Simulation summary

1. SrAgCuSi [R3m, #160], (112̄0) slab, 6.3 Å slab: DFT-PBEsol (remark: doubtful: it includes the strain energy of another functional's geometry) E_surf 1.16 J/m²